r2SCAN+rVV10 gives CaAgSeBr (R-3m, no. 166) a mean Bader charge (Ag) of 0.29 e, a mean Bader charge (Ca) of 1.53 e, a mean Bader charge (Se) of -1.04 e and a mean Bader charge (Br) of -0.79 e.
r2SCAN+U gives AgFeCr2O8 (P-3m1, no. 164) a mean Bader charge (Ag) of 0.82 e, a mean Bader charge (Fe) of 2.05 e, a mean Bader charge (Cr) of 2.22 e and a mean Bader charge (O) of -0.92 e.
r2SCAN gives Zr3Au2Al (Fd-3m, no. 227) a mean Bader charge (Zr) of 1.04 e, a mean Bader charge (Au) of -2.21 e and a mean Bader charge (Al) of 1.35 e.
r2SCAN gives Mg5Ag4Zn2 (P-1) a mean Bader charge (Mg) of 1.50 e, a mean Bader charge (Ag) of -1.55 e and a mean Bader charge (Zn) of -0.65 e.
r2SCAN predicts that Cr2Pd9Pt (P4/mmm, no. 123) has a mean Bader charge (Cr) of 1.04 e, a mean Bader charge (Pd) of -0.20 e and a mean Bader charge (Pt) of -0.25 e.
r2SCAN+rVV10 predicts that CsNaTe (P4/nmm, no. 129) has a mean Bader charge (Cs) of 0.73 e, a mean Bader charge (Na) of 0.81 e and a mean Bader charge (Te) of -1.55 e.
r2SCAN predicts that K4Sc3US8 (R-3m, no. 166) has a mean Bader charge (K) of 0.80 e, a mean Bader charge (Sc) of 1.87 e, a mean Bader charge (U) of 1.99 e and a mean Bader charge (S) of -1.35 e.
r2SCAN gives FeRh4Pt5 (Pmmm, no. 47) a mean Bader charge (Fe) of 0.86 e, a mean Bader charge (Rh) of 0.17 e and a mean Bader charge (Pt) of -0.31 e.
r2SCAN+U+rVV10 predicts that KFeH4P4O14 (P-1) has a mean Bader charge (K) of 0.90 e, a mean Bader charge (Fe) of 2.08 e, a mean Bader charge (H) of 0.68 e, a mean Bader charge (P) of 3.89 e and a mean Bader charge (O) of -1.52 e.
r2SCAN+rVV10 predicts that NaTl3Ce2S6 (C2/m, no. 12) has a mean Bader charge (Na) of 0.86 e, a mean Bader charge (Tl) of 0.61 e, a mean Bader charge (Ce) of 1.94 e and a mean Bader charge (S) of -1.10 e.
r2SCAN+rVV10 predicts that C8H6ClN3O2S4 (P-1, no. 2) has a mean Bader charge (C) of 0.41 e, a mean Bader charge (H) of 0.09 e, a mean Bader charge (O) of -1.25 e, a mean Bader charge (N) of -1.27 e, a mean Bader charge (S) of 0.66 e and a mean Bader charge (Cl) of -0.14 e.
r2SCAN+U+rVV10 predicts that MnPdCl6 (P-31m, no. 162) has a mean Bader charge (Mn) of 1.45 e, a mean Bader charge (Pd) of 1.02 e and a mean Bader charge (Cl) of -0.41 e.
r2SCAN gives Ba2Zn7Ga (P-4m2, no. 115) a mean Bader charge (Ba) of 1.23 e, a mean Bader charge (Zn) of -0.30 e and a mean Bader charge (Ga) of -0.33 e.
r2SCAN predicts that BaRhCuSb2 (P4/nmm, no. 129) has a mean Bader charge (Ba) of 1.27 e, a mean Bader charge (Rh) of -0.77 e, a mean Bader charge (Cu) of -0.06 e and a mean Bader charge (Sb) of -0.22 e.
r2SCAN predicts that Nb3Mn8Al (Cm) has a mean Bader charge (Nb) of 0.65 e, a mean Bader charge (Mn) of -0.33 e and a mean Bader charge (Al) of 0.66 e.
r2SCAN predicts that Sc2MgCu2 (P4/mbm) has a mean Bader charge (Sc) of 1.46 e, a mean Bader charge (Mg) of 1.22 e and a mean Bader charge (Cu) of -2.07 e.
r2SCAN+rVV10 gives K2CuP3S9 (P21/c, no. 14) a mean Bader charge (K) of 0.86 e, a mean Bader charge (Cu) of 0.53 e, a mean Bader charge (P) of 1.66 e and a mean Bader charge (S) of -0.80 e.
r2SCAN predicts that V2MnCo3Ga2 (Pn-3m, no. 224) has a mean Bader charge (V) of 0.97 e, a mean Bader charge (Mn) of -0.14 e, a mean Bader charge (Co) of -0.55 e and a mean Bader charge (Ga) of -0.07 e.
r2SCAN gives KBrF6 (R-3m, no. 166) a mean Bader charge (K) of 0.93 e, a mean Bader charge (Br) of 2.42 e and a mean Bader charge (F) of -0.56 e.
r2SCAN+U gives Na2MnOsO6 (I4/m, no. 87) a mean Bader charge (Na) of 0.90 e, a mean Bader charge (Mn) of 1.87 e, a mean Bader charge (Os) of 2.78 e and a mean Bader charge (O) of -1.07 e.
r2SCAN+rVV10 gives KLi2Tl3I6 (C2/m) a mean Bader charge (K) of 0.81 e, a mean Bader charge (Li) of 0.92 e, a mean Bader charge (Tl) of 0.58 e and a mean Bader charge (I) of -0.73 e.
r2SCAN gives LaYTeO6 (P-31c, no. 163) a mean Bader charge (La) of 2.29 e, a mean Bader charge (Y) of 2.26 e, a mean Bader charge (Te) of 3.43 e and a mean Bader charge (O) of -1.33 e.
r2SCAN+rVV10 predicts that Sr2CaSnS4 (P2/m, no. 10) has a mean Bader charge (Sr) of 1.51 e, a mean Bader charge (Ca) of 1.53 e, a mean Bader charge (Sn) of 1.06 e and a mean Bader charge (S) of -1.40 e.
r2SCAN predicts that Pt5InAs (P4/mmm) has a mean Bader charge (Pt) of -0.33 e, a mean Bader charge (In) of 1.18 e and a mean Bader charge (As) of 0.45 e.
r2SCAN gives TaNb2Mo5 (I4/mmm, no. 139) a mean Bader charge (Ta) of 0.57 e, a mean Bader charge (Nb) of 0.60 e and a mean Bader charge (Mo) of -0.35 e.
r2SCAN+rVV10 predicts that BaInPbH (P3m1) has a mean Bader charge (Ba) of 1.31 e, a mean Bader charge (In) of 0.12 e, a mean Bader charge (Pb) of -0.87 e and a mean Bader charge (H) of -0.56 e.
r2SCAN gives Y6VO12 (R-3) a mean Bader charge (Y) of 2.23 e, a mean Bader charge (V) of 2.41 e and a mean Bader charge (O) of -1.32 e.
r2SCAN predicts that ordered LaRh2Sn0.5Ge1.5 (P-4m2, no. 115) has a mean Bader charge (La) of 1.60 e, a mean Bader charge (Rh) of -0.85 e, a mean Bader charge (Sn) of 0.34 e and a mean Bader charge (Ge) of -0.05 e.
r2SCAN gives LiBaScF6 (P-31c, no. 163) a mean Bader charge (Li) of 0.92 e, a mean Bader charge (Ba) of 1.77 e, a mean Bader charge (Sc) of 2.23 e and a mean Bader charge (F) of -0.82 e.
r2SCAN predicts that hcp Pd has a mean Bader charge (Pd) of 0.00 e.
r2SCAN gives Ba7SiO4(BO3)3Br (P63mc, no. 186) a mean Bader charge (Ba) of 1.61 e, a mean Bader charge (Si) of 3.28 e, a mean Bader charge (B) of 2.37 e, a mean Bader charge (O) of -1.61 e and a mean Bader charge (Br) of -0.78 e.
r2SCAN+rVV10 gives K4Pa3UTe8 (R-3m) a mean Bader charge (K) of 0.78 e, a mean Bader charge (Pa) of 1.73 e, a mean Bader charge (U) of 1.66 e and a mean Bader charge (Te) of -1.25 e.